a-SiO$_2$ with 4.1 surface OH sites per nm², etch step (*O)3SiF + CF2(g) → (*O)2SiF-CF2-*O (CF2 inserting into the Si-O back bond), at a site with one Si that starts bonded to F at 1.58, O at 1.60, O at 1.61 and O at 1.63 Å, whose 1.60 Å bond breaks, 1.45 nm² cell
functional: transition-state theory on rev-vdW-DF2//r2SCAN+rVV10
remark: r2SCAN+rVV10 missed its lab check on barriers; one patch of a glass that a learned potential made; one site of one small amorphous model; the reference surface relaxed to a lower form; the surface is metastable, as it has a lower form
common logarithm of the rate in s⁻¹ per empty site for crossing the barrier from the gas at 1 Torr and 25 °C: -6.8
common logarithm of the rate in s⁻¹ per empty site for crossing the barrier from the gas at 1 Torr and 250 °C: -3.6
common logarithm of the rate in s⁻¹ per empty site for crossing the barrier from the gas at 1 Torr and 600 °C: -1.8
log10 of the rate constant in s⁻¹ for passage from the adsorbed state through the TS at 25 °C: 2.2